First-principles data

* LiNbO3-type lithium tantalate: r²SCAN shear modulus G 93 GPa, Young's modulus (Y) 226 GPa [experiment: shear modulus = 92.02 GPa (trigonal, 298 K, Hill average of single-crystal elastic constants), Young's modulus = 200 GPa (approximate value)]
* K6Mg3As4S12 (I-43d), temperature: 300: r²SCAN c-axis phonon thermal conductivity κph at T = 300 K (Boltzmann transport equation, r²SCAN meta-GGA) 0.37 W m⁻¹ K⁻¹
* Ca2Ru2O7 (Ima2): r²SCAN density 4.91 g/cm3, energy relative to the most stable decomposition products -6 meV/atom, atomization energy per atom 5.31 eV atom⁻¹
* palladium dioxide (Pa-3): r2SCAN+rVV10 shear modulus G 120 GPa, Young's modulus (Y) 310 GPa
* HoScNi (Pnma): r²SCAN density 7.24 g/cm3, energy relative to the most stable decomposition products -2 meV/atom, electronic DOS g(EF) 0.92 per eV per atom
* RuBe4Al (F-43m): r2SCAN-L density 4.79 g/cm3
* Na4Bi3 (I4/mmm): r²SCAN reflectance difference between polarizations at 633 nm 57 points
* MoAlSi (P3212): r²SCAN shear modulus G 132 GPa, Young's modulus (Y) 321 GPa
* CaBe3O4 (10-12) (P-62c): r²SCAN (remark: perhaps lowered by a distortion) γ_surf 1.0 J m⁻²
* KMoOCl2F3 (P-1): rev-vdW-DF2 cell volume per atom 20 Å³/atom
* Na4InGa3Bi2Sb14 (100) (Pm): r2SCAN+rVV10 (remark: may be polar) γ_surf 0.6 J m⁻²
* La2AcTaNb2O12 (Cc): r²SCAN density 7.07 g/cm3, energy relative to the most stable decomposition products 23 meV/atom, atomization energy per atom 7.12 eV atom⁻¹
* ReSiB3As4 (P3m1): r²SCAN bulk elastic modulus 142 GPa
* Mg2Hg2Te3I2 (P-3m1): r2SCAN+rVV10 formation energy -0.6 eV atom⁻¹
* NaCuIn2Te4 (I-4): r²SCAN formation energy -0.5 eV atom⁻¹
* lead scandium antimonate (R3): r²SCAN computed lowest direct bandgap 3.83 eV
* zinc-blende GaSb (F-43m), (110) surface: r2SCAN+rVV10 γ_surf 0.7 J m⁻²
* AlSiP (P3m1): r2SCAN+rVV10 formation energy -0.4 eV atom⁻¹
* Ca2Hf2OF12 (Cm): HSE computed band gap Eg 6.2 eV
* Co2Ti10N5TeI2 (P-4m2), wavelength: 555, thickness: 200: r²SCAN minimum principal-axis plasma energy ħω_p,min 0.02 eV, median-to-maximum ratio of the plasma frequencies along the three principal axes 1, power reflection coefficient at 555 nm 32 %, plasmonic figure of merit −ε′/ε″ at 555 nm 0.00, lightness index L* 64, CIELAB a* 5
* Zr5C4Cl2 (P-3m1): r²SCAN cell volume per atom 16 Å³/atom
* ZnGa2GeP4 (I-42m): HSE computed band gap Eg 2.0 eV
* MgHg2 (0001) (P6222): r²SCAN γ_surf 0.3 J m⁻²
* trititanium pentoxide (C2/m): Meep, on r2SCAN+U with the gap of HSE06 ER of the wire-grid polarizer (WGP) at 365 nm 2.3 dB, wire grid polarizer transmission (365 nm) 89 %